DFT results

compound & case & theory & remark & change in vacuum level on surface modification, aligned to the potential in the slab interior [eV] \\
\hline
initially unpassivated InP(110) with iodine adsorbed to an areal density of 12.2 atoms/nm² & 1.47 nm^2 surface supercell & r²SCAN+rVV10 & a lower structure may exist; a rebuilt layer, which a real surface needn't reach; this method missed its lab check on level shifts & 0.88 \\
HBr/α-Al$_2$O$_3$(1$\bar{1}$02) adsorption system (4.1 molecules nm⁻², initially clean surface) & 1.22 nm^2 surface supercell & RPBE//r²SCAN+rVV10 & - & 1.85 \\
rearranged form of bare β-Si$_3$N$_4$(0001), after replacing 2 N by 3 O at 1.3 places per nm² & 1.50 nm^2 surface supercell & HSE06//r²SCAN+rVV10 & a rebuilt layer, which a real surface needn't reach & 0.28 \\
4H-SiC(000-1), with one H on each top C atom, after replacing 1.0 H per nm² by F & 0.98 nm² cell & r²SCAN+rVV10 & on the hexagonally stacked one of this polytype's two terraces; this method missed its lab check on level shifts & 0.41 \\
Si(100)-(2×1), with one Br on each dimer atom, after replacing 1.7 Br per nm² by F & 1.18 nm² cell & rev-vdW-DF2//r²SCAN+rVV10 & r2SCAN+rVV10 missed its lab check on level shifts & 0.15 \\
SrO-terminated (001) surface of tetragonal SrTiO$_3$, bare before adsorbing 0.8 HBr per nm² & 1.21 nm^2 surface supercell & r²SCAN+rVV10 & - & 1.26 \\
rearranged configuration of clean monoclinic ZrO$_2$(001) after HF adsorption at 11.2 molecules/nm² & 1.07 nm^2 surface supercell & r²SCAN+rVV10 & a rebuilt layer, which a real surface needn't reach & -0.85 \\
m-WO$_3$(001), initially bare, θ(HCl) = 5.5 nm⁻² & 1.08 nm^2 surface supercell & r²SCAN+rVV10 & - & -0.09 \\
originally bare GaN(10$\bar{1}$0) in which 6.1 N per nm² were replaced by 3 F apiece & 0.99 nm^2 surface supercell & RPBE//r²SCAN+rVV10 & a rebuilt layer, which a real surface needn't reach & 2.69 \\
hexagonal La$_2$O$_3$ (0001), bare before modification, with 1.7 O/nm² substituted by 2 Cl each & 1.20 nm^2 surface supercell & RPBE//r²SCAN+rVV10 & - & 1.24 \\
restructured a-SiO$_2$ with F after adsorption of 4.1 HF molecules per nm² & 1.45 nm^2 surface supercell & r²SCAN+rVV10 & a rebuilt layer, which a real surface needn't reach; one patch of a glass that a learned potential made & -0.03 \\
AlN(10$\bar{1}$0) whose top Al and N atoms carry one OH and one H respectively, after Br has displaced 4.3 OH per nm² & 0.93 nm^2 surface supercell & RPBE//r²SCAN+rVV10 & the starting surface has a lower form & 0.96 \\